First-principles data

At the r2SCAN level, La2NbSiN5 in Cc shows a calculated least direct gap of 1.14 eV.
At the HSE06 level, Cs2LiScBr6 in R-3m shows a calculated least direct gap of 4.45 eV.
At the r²SCAN+rVV10 level, Cs4CrReP4 in C2/m (remark: the magnetic order is undecided) shows a net moment of 0.23 μB/atom.
At the PBE level, LaCuOTe in P4/nmm shows an energy of formation of -1.88 eV/atom.
According to r2SCAN, ordered Rb0.5Na0.5TaO3 in R3m has an energy of formation of -2.84 eV/atom.
At the r²SCAN+rVV10 level, TlPb2ScS4 in Cmmm shows a net moment of 0.00 μB/atom.
At the r²SCAN+rVV10 with independent particles and HSE06's gap, at long wavelengths level, TeOF2 in P41 (gap: HSE06, wavelength: 589, thickness: 500) shows a long-wave refractive index by independent particles of 1.82 and a long-wave birefringence by independent particles of 0.012.
According to PBE, CuScZrSe4 in Imma has a density of 5.18 g/cm³, an energy above competing phases of 7 meV/atom, a cohesive energy of 4.70 eV/atom and a states at Fermi level of 0.04 per eV per atom.